Calculated properties

SrNiMnGe2 (I-4m2), -1.5% biaxial strain in the (110) plane by DFT (PBEsol) => DOS near E_F (about ±0.2 eV) 0.674 states/eV per atom, spin polarisation of the electronic states near the Fermi level 9.51 %, maximum local spin moment 2.676 Bohr magnetons, ΔE vs. the undeformed cell 3.310 meV/atom, mean in-plane stress (negative in compression) -1.943 GPa
Zr3CoPd2Ge3 (Amm2) by TPSS => DOS near E_F (about ±0.2 eV) 0.703 states/eV per atom
Pb3MgO (Pm-3m) by hybrid DFT (HSE06) (remark: doubtful) => DOS near E_F (about ±0.2 eV) 0.335 states/eV per atom
MoOBr2 (C2/m, monoclinic), (100)-plane biaxial strain: +3.6%, cell clamped out of plane by rev-vdW-DF2 => DOS near E_F (about ±0.2 eV) 0.448 states/eV per atom, ΔE vs. the undeformed cell 42.31 meV/atom, mean in-plane stress (negative in compression) 8.019 GPa
WCr3 (Immm, orthorhombic) by DFT (r2SCAN) => DOS near E_F (about ±0.2 eV) 0.618 states/eV per atom, mean carrier speed at the Fermi energy 5.063 10⁵ m/s
Al5Ni4Co (P3m1, trigonal), P = 2 GPa by DFT (r2SCAN) => DOS near E_F (about ±0.2 eV) 0.568 states/eV per atom, spin polarisation of the electronic states near the Fermi level -26.32 %, maximum local spin moment 1.550 Bohr magnetons
Ti3V2N4 (C2/m), at 4 GPa by DFT (r2SCAN) => DOS near E_F (about ±0.2 eV) 0.267 states/eV per atom
Ni2SSe2 (R-3m), at 3 GPa by DFT (r2SCAN) => DOS near E_F (about ±0.2 eV) 0.589 states/eV per atom
VAg2Cl5Br (I4mm, tetragonal) by DFT (r2SCAN) (remark: doubtful: the average over energy may be far from the value at the Fermi level itself, and can even change the other way) => DOS near E_F (about ±0.2 eV) 0.594 states/eV per atom
RuFe2ZnC (P4/mmm), +2.4% uniaxial strain along [001] by mBEEF => DOS near E_F (about ±0.2 eV) 0.597 states/eV per atom, spin polarisation of the electronic states near the Fermi level -57.34 %, maximum local spin moment 2.324 Bohr magnetons, ΔE vs. the undeformed cell 7.734 meV/atom, axial stress under uniaxial loading (tensile positive) 8.944 GPa
ScZrC4 (P6/mmm, hexagonal), at the lattice parameters of ZrScB4 by BEEF-vdW => DOS near E_F (about ±0.2 eV) 0.376 states/eV per atom
TaK2Br6 (Fm-3m, cubic), biaxial ε_∥ = +0.75%, (001) plane by DFT (PBEsol) => DOS near E_F (about ±0.2 eV) 0.881 states/eV per atom, ΔE vs. the undeformed cell 0.210 meV/atom, mean in-plane stress (negative in compression) 0.148 GPa
Ag6La2Ca (P6/mmm, hexagonal), -0.8% [11-20] uniaxial strain by r2SCAN+SOC => DOS near E_F (about ±0.2 eV) 0.713 states/eV per atom
InV2N (P63/mmc, hexagonal), at the lattice parameters of Ti2InN by DFT (LDA) => DOS near E_F (about ±0.2 eV) 0.941 states/eV per atom
InMnTi2 (P4/mmm, tetragonal), P = 8 GPa by DFT (LDA) => DOS near E_F (about ±0.2 eV) 0.427 states/eV per atom, mean carrier speed at the Fermi energy 2.606 10⁵ m/s
Cu3Co2Zr3 (P-62m, hexagonal) by BLYP => DOS near E_F (about ±0.2 eV) 0.926 states/eV per atom
Al4GaMn5 (P4/mmm, tetragonal) by WC => DOS near E_F (about ±0.2 eV) 1.146 states/eV per atom, spin polarisation of the electronic states near the Fermi level -52.96 %, maximum local spin moment 2.194 Bohr magnetons
ZrCoNi6 (P4/mmm) by MN15-L => DOS near E_F (about ±0.2 eV) 0.916 states/eV per atom, spin polarisation of the electronic states near the Fermi level -80.99 %, maximum local spin moment 2.359 Bohr magnetons
ZnCo (Pmmn, orthorhombic), at the lattice parameters of PdZn by DFT (r2SCAN) => DOS near E_F (about ±0.2 eV) 0.794 states/eV per atom, mean carrier speed at the Fermi energy 3.293 10⁵ m/s, spin polarisation of the electronic states near the Fermi level -62.68 %, arithmetic mean of the Voigt and Reuss shear moduli 25.11 GPa, modulus of elasticity (Hill average) 64.71 GPa, maximum local spin moment 1.759 Bohr magnetons
MgSiB4 (P6/mmm, hexagonal), at the lattice parameters of MgAlB4 by mBEEF => DOS near E_F (about ±0.2 eV) 0.150 states/eV per atom
ZnPt3V2 (P4/mmm, tetragonal), biaxial ε_∥ = +1.6%, (110) plane by SCAN => DOS near E_F (about ±0.2 eV) 0.538 states/eV per atom
InZnLa (P63mc, hexagonal) by rMS-RPBEl => DOS near E_F (about ±0.2 eV) 0.155 states/eV per atom
BaAg2Pd (Cmcm) by DFT (PBEsol) => DOS near E_F (about ±0.2 eV) 0.379 states/eV per atom
CoRh3 (Pm-3m, cubic) by DFT (LDA) => DOS near E_F (about ±0.2 eV) 1.585 states/eV per atom, mean carrier speed at the Fermi energy 3.864 10⁵ m/s, maximum local spin moment 0.000 Bohr magnetons
Bi2CoZr3Hf3 (P-62m, hexagonal), biaxial ε_∥ = +0.5%, (0001) plane by DFT (PBEsol) => DOS near E_F (about ±0.2 eV) 0.724 states/eV per atom, ΔE vs. the undeformed cell 0.567 meV/atom, mean in-plane stress (negative in compression) 1.097 GPa
CuAg3 (Pmmn, orthorhombic) by HISS => DOS near E_F (about ±0.2 eV) 0.231 states/eV per atom
La2Zn3Hg5 (C2) by DFT (PBEsol) => DOS near E_F (about ±0.2 eV) 0.498 states/eV per atom
La4O3 (I4/mmm, tetragonal), biaxial ε_∥ = -1%, (001) plane by TPSS => DOS near E_F (about ±0.2 eV) 0.633 states/eV per atom
TiSe2 (P63/mmc, hexagonal) by r2SCAN+D3(BJ) => DOS near E_F (about ±0.2 eV) 0.281 states/eV per atom
TaP (Cmcm, orthorhombic), biaxial ε_∥ = -1%, (001) plane by DFT (LDA) => DOS near E_F (about ±0.2 eV) 0.430 states/eV per atom, mean carrier speed at the Fermi energy 4.650 10⁵ m/s, ΔE vs. the undeformed cell 4.611 meV/atom, mean in-plane stress (negative in compression) -5.201 GPa
Mn2Zr (Fd-3m, cubic) by hybrid DFT (HSE06) => DOS near E_F (about ±0.2 eV) 0.233 states/eV per atom, spin polarisation of the electronic states near the Fermi level -14.14 %, maximum local spin moment 3.442 Bohr magnetons
CoMo7 (Im-3m, cubic) by DFT (r2SCAN) => DOS near E_F (about ±0.2 eV) 0.676 states/eV per atom, spin polarisation of the electronic states near the Fermi level 22.70 %, maximum local spin moment 1.836 Bohr magnetons